Calculated properties

| Crystal | Symmetry | Theory | Result |
|---|---|---|---|
| monoclinic PdAu2F8 | C2/m, monoclinic | r2SCAN+rVV10 shifted to the HSE06 gap | index of refraction at 589 nm 2.06 |
| monoclinic Ag2RuO2F4 | C2/m, monoclinic | r2SCAN+rVV10 shifted to the HSE06 gap | index of refraction at 589 nm 3.57 |
| monoclinic SRO | Cm, monoclinic | r2SCAN shifted to the HSE06 gap | index of refraction at 589 nm 2.95 |
| monoclinic K3NaV2Cl9 | C2/m, monoclinic | r2SCAN+U+rVV10 shifted to the HSE06 gap | n(589 nm) at 41° from the a axis 1.55; refractive index n for 589 nm light polarised at 41° to the c axis 1.81; n (E ∥ b, λ = 589 nm) 1.82 |
| monoclinic Li3Ti3VO8 | C2/m, monoclinic | r2SCAN+U shifted to the HSE06 gap | index of refraction at 589 nm 2.00 |
| monoclinic Cm4Po3S4 | C2/m, monoclinic | r2SCAN+rVV10 shifted to the HSE06 gap | index of refraction at 589 nm 3.46 |
| monoclinic Tl3La2NpSe6 | C2/m, monoclinic | r2SCAN+rVV10 shifted to the HSE06 gap | a-axis refractive index at 589 nm 3.26 |
| orthorhombic Sc4O4Se3 | Amm2, orthorhombic | r2SCAN shifted to the HSE06 gap | index of refraction at 589 nm 4.35 |
| Rb2Cr2NpS6 | C2/m | r2SCAN shifted to the HSE06 gap | RI (λ = 589 nm, ⊥ ab plane) 2.22; a-axis refractive index at 589 nm 2.57; n (E ∥ b, λ = 589 nm) 2.58 |
| V2P3O10 | P21/m | r2SCAN+U shifted to the HSE06 gap | index of refraction at 589 nm 1.57 |
| monoclinic KAgZnCl5 | C2/c, monoclinic | r2SCAN+rVV10 shifted to the HSE06 gap | index of refraction at 589 nm 1.40 |
| tetragonal BiSbOS2 | P4/nmm, tetragonal | r2SCAN+rVV10 shifted to the HSE06 gap | index of refraction at 589 nm 2.86 |